r2SCAN+U+rVV10 run on Mg2MnBr6 (P-31m, #162) finished: E above hull = 0.0 meV/atom, volumetric mass density = 4.04 g/cm3
r2SCAN run on VFe4AlSi2 (R-3m), (11-20) surface, ending in VFe4AlSi2 over VFe4AlSi2, from the bulk band edges finished: EA = 4.1 eV
HSE06 run on ZrSnS3 (Pnma, #62), Nb_Zr finished: (+/0) charge transition level above the VBM = 0.78 eV, (+/0) charge transition level below the CBM = 0.75 eV, (0/-) charge transition level above the VBM = 1.25 eV, (0/-) charge transition level below the CBM = 0.27 eV, (-/2-) charge transition level above the VBM = 1.51 eV, (-/2-) charge transition level below the CBM = 0.02 eV
r2SCAN+U run on Mn3(AsO4)2 (P21/c, #14), (10-4) face, top layer half a layer of O, then half a layer of O and O finished: γ_surf = 0.5 J/m²
r2SCAN+rVV10 with HSE06 band edges run on K2LiInAs2 (Cmce), Li on In's site, in the growth that favours it most (remark: further charges may be stable) finished: ΔEf(q = -1) with the Fermi energy at the VBM = 1.23 eV, ΔEf(q = -2) with the Fermi energy at the VBM = 1.76 eV
r2SCAN with HSE06 band edges run on Na14Cd2O9 (P-3), Co on Cd's site finished: ZPL position for hole capture by a center of charge 0 = 2.06 eV, reorganisation energy λ for hole capture by a centre of charge 0 = 1.06 eV, avg. phonon energy (h⁺ capture at q = 0) = 54 meV, Huang–Rhys factor (lower bound) for hole capture in the 0 charge state = 19.8, ΔEb (classical, nonradiative hole capture, q = 0) = 0.23 eV, PL band maximum ħω_max for radiative capture of a VBM hole in charge state 0 = 1.00 eV
r2SCAN run on YIr4B4 (P42/n, #86), Vac_B[0], B-rich limit finished: unrelaxed E_form = 1.78 eV, total magnetic moment change ΔM = 0.0 μ_B
r2SCAN+rVV10 run on BiBrCl4 (C2/c, #15) finished: Br–Cl nearest-neighbor distance = 2.41 Å, Bi–Cl nearest-neighbor distance = 2.67 Å